With PBEsol, we obtain for HMnO2 (space group Pmn21) (remark: not the ground state) a net moment of 0.99 μB/atom. Calculations on MnPtNi6 (space group P4/mmm) with PBEsol yield a volume of 11.2 Å³/atom. Calculations on GeSc2SeTe3 (space group Imm2, No. 44) (uniaxial strain ε = +1.6% along [010]) with r²SCAN yield a volume of 28.5 Å³/atom. With rev-vdW-DF2, we obtain for WMoSeTe2S (space group P3m1, No. 156) a volume of 22.0 Å³/atom. Calculations on NbTaC2 (space group P4/mmm) with PBE yield an elastic Debye temperature of 673.8 K. With SevenNet-0 (machine-learned potential), we obtain for Sn2GeSi3N8 (space group Pm) an elastic Debye temperature of 500.1 K. With PBE, we obtain for the gallium chromium phosphide GaCrP (space group P-62m, No. 189) (remark: doubtful: it includes the strain energy of another functional's geometry) an energy of formation of 0.02 eV/atom. Calculations on the thallium lead telluride Tl4PbTe3 (space group I4/mcm, No. 140) with LDA yield an energy of formation of -0.29 eV/atom. With RPBE, we obtain for Ga3InO6 (space group Cm) an energy of formation of -1.57 eV/atom. With PBE0@PBE, we obtain for BaPb2As2O8 (space group P1, No. 1) a theoretical smallest direct gap of 5.743 eV. With vdW-DF-cx, we obtain for ZnGeN2 (space group P3m1) a lowest optical phonon at the zone centre (negative if imaginary) of 112.0 cm⁻¹. Calculations on MoSeTe (space group R3m) with HSE06@PBE yield a theoretical smallest direct gap of 1.937 eV.